Computed values

r²SCAN+U predicts that V2ZrSr3O9 (C2) has a density-of-states mass of conduction electrons of 2.8 m₀, a Nc at 300 K of 1.1e+20 per cm³, a gap to the next-higher conduction band in the same spin channel of 0.51 eV, a mh of 3.7 m₀, a m*_DOS,h of 4.0 m₀ and a VB effective density of states at 300 K of 2e+20 per cm³.
r²SCAN+U gives Na3Y2CrO6 (C2/m) a density-of-states mass of conduction electrons of 3.0 m₀, a Nc at 300 K of 1.3e+20 per cm³, a gap to the next-higher conduction band in the same spin channel of 0.04 eV, an energy separation to the opposite-spin conduction band minimum of 0.50 eV, a mh of 7.0 m₀ and a m*_DOS,h of 9.6 m₀.
r2SCAN predicts that RbClF4 (C2/c) has a density-of-states mass of conduction electrons of 17 m₀, a Nc at 300 K of 1.8e+21 per cm³, an energy offset of the second conduction band from the first of 0.00 eV, a mh of 10 m₀, a m*_DOS,h of 20 m₀ and a VB effective density of states at 300 K of 2.3e+21 per cm³.
r²SCAN+U gives alpha-KMo2O13P3 a density-of-states mass of conduction electrons of 8.2 m₀, a Nc at 300 K of 5.9e+20 per cm³, a gap to the next-higher conduction band in the same spin channel of 0.00 eV, an energy separation to the opposite-spin conduction band minimum of 0.44 eV, a mh of 4.9 m₀ and a m*_DOS,h of 2.6 m₀.